| Crystal | Case | Functional | Remark | Result |
|---|---|---|---|---|
| dangling bond on a germanium atom with two Ge and one O nearest neighbors, in the vicinity of the HfO2/Ge(001) interface | 0.4 Å into the Ge from interface 2, the lower (001) face of Ge against HfO2, total charge -1, reaction: Ge-H + H in a bond of the channel → bare Ge + H2 | HISS | one path at one site in one model; the bonds that change differ from those named; may include a change elsewhere in the stack; not checked against measurements | energy of the transition state relative to the neutral dangling bond alone, H2 in the gas and an electron at the conduction edge of Ge 1.23 eV |
| a Ge dangling bond (backed by two Ge and one O) near the interface of Al2O3 on Ge(001) | 0.9 Å into the Ge from interface 1, the upper (001) face of Ge against Al2O3, total charge -1, reaction: Ge-H + H in a bond of the channel → bare Ge + H2 | HISS | one path at one site in one model; not checked against measurements | energy of the transition state relative to the neutral dangling bond alone, H2 in the gas and an electron at the conduction edge of Ge 1.13 eV; energy of the final state relative to the neutral dangling bond alone, H2 in the gas and an electron at the conduction edge of Ge -0.54 eV |